According to ωB97M-V/SMD//B3LYP-D4 with no outer waters, aqueous-phase [Al(NO2)(H2O)5]2+ (octahedral, singlet, ligand bound by 1 O; ligand, in any protonation state: nitrite) has an IAO partial charge of Al of 1.53 e, a q_IAO(NO2 ligand) of -0.64 e, an average H2O ligand charge (IAO) of 0.22 e and an intrinsic atomic orbital (IAO) charge of the most positive hydrogen of 0.461 e. According to ωB97M-V/SMD//B3LYP-D4 with no outer waters, [Al(C5H7O2)2(H2O)2]+ in water (octahedral, singlet, ligand bound by 4 carbonyl O; ligand, in any protonation state: acetylacetonate) has an IAO partial charge of Al of 1.45 e, a mean intrinsic atomic orbital charge per acetylacetonate ligand of -0.43 e, an average H2O ligand charge (IAO) of 0.20 e and an intrinsic atomic orbital (IAO) charge of the most positive hydrogen of 0.447 e. At the ωB97M-V/SMD//B3LYP-D4 with no outer waters level, [Al(SO4)(OH)(H2O)4] dissolved in water (octahedral, singlet, ligand bound by 1 sulfuryl O; ligand, in any protonation state: sulfate) shows an IAO partial charge of Al of 1.47 e, a q_IAO(SO4 ligand) of -1.51 e, an average H2O ligand charge (IAO) of 0.17 e, a partial charge on the hydroxide ligand from intrinsic atomic orbital analysis of -0.63 e and an intrinsic atomic orbital (IAO) charge of the most positive hydrogen of 0.447 e.